DFT results

With ωB97M-V//ωB97X-D3(BJ), we obtain for gaseous SiI(OMe)2 (name: iododimethoxosilicon) (remark: not checked against measurements) a vertical IE of 7.73 eV, an AIE of 6.45 eV, a vertical electron affinity (VEA) of 1.33 eV, an adiabatic electron affinity EA_ad of 2.50 eV and an E(neutral) − E(anion) at the anion's equilibrium geometry of 3.18 eV.
With DFT (r2SCAN), we obtain for an O atom (bonded to 1 Ga and 2 Zn; to 1 Ga and 3 Zn without the defect; 3.26 Å from the defect) at an O vacancy (charge +2; the missing O was bonded to 1 In, 1 Ga and 2 Zn; nearest metals Zn at 2.3 Å, Zn at 2.3 Å, Ga at 2.9 Å, Ga at 3.2 Å and In at 3.7 Å) in amorphous In-Ga-Zn oxide (In:Ga:Zn = 4:2:3) (remark: not checked against measurements; a learned potential made the glass; includes a lasting rearrangement of the glass; without the cell's charged background, about 0.2 eV higher per unit of positive charge; with the core hole its sign may differ) an O 1s XPS binding energy shift (initial-state approximation) referenced to the mean of all O sites in the defect-free film of 0.29 eV and an initial-state chemical shift of the O 1s XPS binding energy from the same atom's defect-free value of -0.18 eV.